Simulation summary

crystal; symmetry; case; functional; remark; result
Cl loss from MoOCl2* to give MoOCl* and Cl* on the Si-terminated (10-11) facet of hexagonal-phase MoSi2; -; -; rev-vdW-DF2; -; "TS Mo···Cl distance (bond cleavage) 3.15 angstrom; ν_imag of the transition state (magnitude, slab frozen) 61 cm^-1; Bader charge on the adsorbate in the transition state (net) -1.49 e; E_ZPE(TS) − E_ZPE(IS) -0.01 eV"
Σ5 (310)[001] symmetric tilt grain boundary in fcc Ag; -; 40-site bicrystal, 4.1 Å wide at its narrowest, GBs every 13 Å, 450 eV basis cutoff, strained along the GB normal at 0 K with lateral lattice constants fixed, ε = 0 at the pristine bicrystal length, positive = tensile; RPBE; -; "axial stress at an applied strain of 0% 0.4 GPa; axial stress at an applied strain of 3% 2.4 GPa; axial stress at an applied strain of 6% 3.9 GPa; axial stress at an applied strain of 9% 5.4 GPa; axial stress at an applied strain of 12% 6.0 GPa; axial stress at an applied strain of 12.75% 6.0 GPa"
the gas-phase reaction Cu(OMe) → CuH + HCHO; -; -; CCSD(T)//PBE0-D3(BJ); "not checked against measurements; a large T1 diagnostic"; Δ‡H at 298 K (one step) 96.0 kJ/mol
gaseous InHBr⁺; -; singlet, cation of: bromohydridoindium; ωB97X-D3(BJ); -; "harmonic vibrational wavenumber (mode 1 of 4, in increasing order) 330 cm^-1; harmonic vibrational wavenumber (mode 2 of 4, in increasing order) 432 cm^-1; harmonic vibrational wavenumber (mode 3 of 4, in increasing order) 433 cm^-1; harmonic vibrational wavenumber (mode 4 of 4, in increasing order) 2061 cm^-1"
gas-phase ion-pair formation e⁻ + GaMe(tBu) → Ga(tBu)⁺ + CH3⁻ + e⁻; -; -; r2SCAN-D4//ωB97X-D3(BJ); not checked against measurements; thermochemical threshold at 0 K 8.27 eV
(10-10) slab in vacuum with 4 cation layers cleaved from bulk wurtzite GaN (space group P6_3mc); -; bare surfaces; one-shot HSE06 on r2SCAN+rVV10 orbitals and geometries; "not checked against measurements; the k-mesh can miss a band edge"; electron affinity from the bulk CBM, averaged over both surfaces 3.48 eV
alpha-stannous oxide; -; Be incorporated on the Sn sublattice (Be(Sn)); HSE; this method missed its lab check; sole stable charge state 0.00 e
a-SiOₓ (x = 1.5, Si44O66 model); -; reaction Si-Si + HF → Si-F + H-Si of one molecule with one Si-Si bond, at one 2.34 Å bond picked as typical, with the attacked Si bonded to 2 O and 2 Si, and the leaving Si to 4 Si at angles of 96°, 97° and 104° to the bond; PBE0-D3(BJ) on r2SCAN+rVV10 geometries; the glass is a bond-switching model; "theoretical zone-center band gap of the bare supercell before adding the molecule 5.01 eV; theoretical Eg(Γ) of the cell in the reactant complex 4.95 eV; theoretical band gap Eg at Γ for the transition structure 4.15 eV; theoretical Γ–Γ gap of the periodic cell in the product configuration 5.02 eV"
amorphous phase of InGaZnO4 (270 K/ps quench); -; O atom (bonded to 1 In and 3 Zn at 1.89 to 2.17 Å) (the higher in coupling of 2 such), quenched, defect-free, sample ID 8; r2SCAN with semicore states; "such values missed their lab check; a learned potential made the glass"; oxygen-17 quadrupolar coupling C_Q 3.57 MHz
clean α-Al2O3(0001); -; "Nb atom (in Cl4Nb; bonded to 4 Cl, and to 3 O of the surface) of reacted NbCl5 (split into Cl4Nb (on Al and O) and Cl (on Al)), adsorbate coverage of 0.73 per nm²"; HSE06 ΔSCF on r2SCAN+rVV10 geometries; "its lab check passed, but had no case like this; its calibration, in a metal, may not carry over; other products may be lower; less sure, as electrons probably drifted into a level that the hole pulls down; less sure for a transition metal in a compound"; Nb 3d5/2 binding energy (referenced to the vacuum level of the adsorbate-free surface, calibrated to one measured line) 212.94 eV
bare monoclinic HfO2(001); -; C atom (bonded to 3 H and C) of intact adsorbed acetic acid, coverage 0.95 per nm²; HSE06 ΔSCF on r2SCAN+rVV10 geometries; "its lab check passed, but had no case like this; the surface is metastable, as it has a lower form; at best metastable, as a reacted form is lower; a bond of the surface opens"; C 1s binding energy (referenced to the vacuum level of the adsorbate-free surface, calibrated to one measured line) 290.48 eV
W (110), bare; -; "reaction [CH3S]* + MoCl5 → Cl* + [CH3S]MoCl4* at a full inhibitor layer of methanethiol (bound by MeSH → CH3S* + ½ H2; 8.1 per nm²), 1.48 nm² supercell, gas pressure 10 Pa"; transition-state theory on optB88-vdW//r2SCAN+rVV10; "not checked against measurements; a lower path may exist; a product has no bond to the surface, and might desorb; each molecule is taken to wait as the bound ion; from a constrained structure, not a true saddle; with estimated vibrations"; lg(k_rev/s⁻¹), T = 400 °C -7.7
clean Si(001)-(2×1); -; "reaction SiF4(g) → SiF3* + F* (dissociative adsorption; the two halves go to the two atoms of one dimer) at whichever two nearby dimer atoms give the lowest path (bare Si and bare Si), surface supercell of 2.36 nm²"; HSE06-D3(BJ)//r2SCAN+rVV10; not checked against measurements; "adsorption energy prior to reaction, negative for binding -0.37 eV; energy change on going from the separated reactants to the product -1.85 eV"
gas-phase reaction MoCl5(NH3) → MoCl5 + NH3; -; -; PBE0-D3(BJ); -; "d_reactant(Mo-N), leaving ligand 2.288 angstrom; cumulative Wiberg-Mayer bond order of the leaving ligand to the remaining fragment 0.38; relaxed stretching force constant of the bond being broken 114 N/m; Σq_Bader over the atoms of the leaving ligand, reactant state 0.16 e; bond snapping energy (electronic, unrelaxed fragments) 148 kJ/mol"
Hf2Si2O5N2 glass; -; reaction Si-N + NH3 → Si-NH2 + H-N of one molecule with one Si-N bond, one 1.78 Å Si-N bond singled out for a low TS, attacked Si center bearing 2 O and 2 N, outgoing N attached to 1 Si and 3 Hf with its other bonds 98°, 112° and 136° from the one that breaks; rev-vdW-DF2 on r2SCAN+rVV10 geometries; "the same calculation in r2SCAN+rVV10 missed its lab check on reaction energies; a learned potential made the glass; other bonds change too; the search is unsure in glasses with a metal"; ΔE_rxn (vs. free molecule + empty glass, negative = favourable) -0.11 eV
Te(SiMe3)2 adsorbed on bare Cu(111); -; coverage 0.67 per nm², intact; rev-vdW-DF2; the same calculation in r2SCAN+rVV10 missed its lab check; ΔE_ads (negative means binding) -1.29 eV
an isolated pair of neutral Ar and In atoms; -; lowest electronic state found, relative to the separate atoms; scalar-relativistic ωB97M-V; not checked against measurements; interaction energy at a separation of 3.25 Å 0.012 eV
diffusion of the Ni self-interstitial along the Σ9 (221)[1-10] symmetric tilt grain boundary in CsCl-type NiAl; -; -; r²SCAN; not checked against measurements; defect segregation energy with respect to bulk NiAl (negative = bound) -4.02 eV
La7Ni3; P63mc; r2SCAN structure; r2SCAN with spin–orbit coupling; -; "areal ballistic conductance for transport normal to the (0001) plane 0.277 ×10¹⁵ S/m²; areal ballistic conductance for transport normal to the (10-10) plane 0.208 ×10¹⁵ S/m²; areal ballistic conductance for transport normal to the (11-20) plane 0.211 ×10¹⁵ S/m²; areal ballistic conductance for transport normal to the (10-11) plane 0.254 ×10¹⁵ S/m²"
gas-phase dissociative ionization e⁻ + SbMe2 → SbMe + CH3⁺ + 2 e⁻; -; -; B2GP-PLYP-D3(BJ)//ωB97X-D3(BJ); not checked against measurements; thermochemical threshold at 0 K 11.98 eV
the reaction CH3C(CH2)CH2* → tmm* + H* on Ru/Si-terminated CsCl-type RuSi(110); -; tmm: trimethylenemethane; rev-vdW-DF2; this method missed its lab check; energy barrier for the surface reaction from the adsorbed initial state 1.10 eV
RhI3 on the mixed aluminum/rhodium-terminated RhAl (110) surface; -; -; detailed balance with unit sticking on rev-vdW-DF2; "this method missed its lab check on binding energies; some starts fell apart, so it may be short-lived"; "desorption rate constant at 200 °C, log10(k/s⁻¹) -47.3; desorption rate constant at 300 °C, log10(k/s⁻¹) -35.9; desorption rate constant at 400 °C, log10(k/s⁻¹) -27.9"
gas-phase reaction NiF2 + SiH4 → NiHF + SiH3F; -; -; ωB97M(2)//PBE0-D3(BJ); not checked against measurements; molar enthalpy of reaction, Δ_rH_m, at 298 K -17.3 kJ/mol
[Cu(C2H4N4)(H2O)5]²⁺(aq); -; "octahedral, doublet, ligand bound by 1 ring N, protonated at ring N; ligand, in any protonation state: 3-amino-1,2,4-triazole"; B3LYP-D4/C-PCM with 12 explicit outer waters; -; "mean coordination bond length ⟨Cu–N(ring)⟩ 1.998 angstrom; mean Cu–O(aqua) distance 2.192 angstrom; number of solute–H···OH₂ hydrogen bonds to the outer waters 10; number of solute–outer water hydrogen bonds with the solute as acceptor 2"
HF-mediated Ge–O bond cleavage of Ge(OH)3-OH in water; -; 3 extra explicit H2O, [etchant] = 1 M, associative pathway; DLPNO-CCSD(T)/CBS//B3LYP-D4 plus ωB97M-V/SMD solvation; this method missed its lab check; "relative Gibbs energy of the pre-reactive complex (25 °C, separated reactants as zero) 23.6 kJ/mol; G_rel of the 1st TS (Ge–F formation with 2-fold H transfer, 25 °C, separated reactants as reference) 52.2 kJ/mol; G(first intermediate, adduct) − G(separated reactants) at 25 °C 37.2 kJ/mol; ΔG of the second intermediate vs. separated reactants (adduct, 25 °C) 21.6 kJ/mol; Gibbs energy of the third reaction intermediate (adduct) minus the summed Gibbs energies of the individual reactants at 25 °C 13.8 kJ/mol; Gibbs free energy of TS3 (Ge-O bond cleavage) relative to the separated reactants at 25 °C 21.8 kJ/mol"
bare (111)-oriented iridium surface; -; "C atom (bonded to 3 H and C; C-C 1.53 Å) of intact adsorbed Ru(EtCp)2, adsorbate coverage of 0.98 per nm²"; r2SCAN ΔSCF on r2SCAN+rVV10 geometries; "its lab check passed, but had no case like this; partly dissociated, with a bond stretched by over 18%; at best metastable, as a reacted form is lower; the hole is probably overscreened in this small cell; a charge-transfer final state, so the main line may lie higher"; C 1s binding energy (referenced to the Fermi level, calibrated to one measured line) 285.76 eV
interstitially incorporated Na in amorphous ZrO2; -; defect charge +1, energetically preferred site of each cell, arithmetic mean over cells; r²SCAN; a learned potential made the glass; "net atomic charge of Na from Bader analysis 0.87 e; net magnetic moment (spin) 0 μB"
near-interface H interstitial in SiO2/Si(111); -; 9.0 Å from interface 2 into the Si, q = +1: bonded to 2 Si, q = -1: bonded to 1 Si; HISS; "one site in one model; the same calculation in HSE06 missed its lab check"; spacing of the (q/q−1) and (q+1/q) charge transition levels, U_eff = ε(q/q−1) − ε(q+1/q), at q = 0 -0.33 eV
methyl-functionalized amorphous SiO2 (model of SiOCH) with 2.8 Si-CH3/nm² and 1.4 OH/nm²; -; "reaction O-[C5H13O2Si]* + MoO2Cl2 → O-MoO2Cl* + [C5H13O2Si]Cl at a full inhibitor layer of trimethoxy(propyl)silane (bound by Si(nPr)(OMe)3 + H* → SiC5H13O2* + CH4O; 0.7 per nm²), 1.45 nm² supercell, gas pressure 10 Pa"; transition-state theory on rev-vdW-DF2//r2SCAN+rVV10; "not checked against measurements; one patch of a glass that a learned potential made; the slab may have a lower form; with estimated vibrations"; "log10 of the net turnover frequency in s⁻¹ at 250 °C, neglecting competing reactions -10.5; log10 of the net turnover frequency in s⁻¹ at 400 °C, neglecting competing reactions -8.2; log10 of the net turnover frequency in s⁻¹ at 550 °C, neglecting competing reactions -6.7"
clean NiSi(010) (Pnma setting, b the shortest axis); -; "surface Si atom (bonded to 4 Ni and Si, and to Mo of the adsorbate; 0.2 Å below the adsorbate-free surface's top heavy atom) beside reacted MoCl5 (split into Cl4Mo (on Ni and Si) and Cl (on Si)), adsorbate coverage of 0.89 per nm²"; RPBE ΔSCF on r2SCAN+rVV10 geometries; "its lab check passed, but had no case like this; the thin slab distorts; the surface is metastable, as it has a lower form; other products may be lower"; "Si 2p3/2 binding energy (referenced to the Fermi level, calibrated to one measured line) 99.05 eV; ΔEB(Si 2p3/2) relative to the substrate line -0.63 eV"
gas-phase dissociation Mo(NtBu)2Cl2 → Mo(NtBu)2Cl + Cl; -; -; ωB97M-V//ωB97X-D3(BJ); not checked against measurements; bond dissociation energy at 0 K 4.11 eV
α-PdCl2(110); -; reaction Pd* + Cl* + Hacac(g) → Pd(acac)* + HCl(g) at a top Pd atom (originally bonded to 4 Cl), 1.55 nm² cell; rev-vdW-DF2//r2SCAN+rVV10; "not checked against measurements; a state may be metastable"; reaction energy of the ligand's uptake 1.01 eV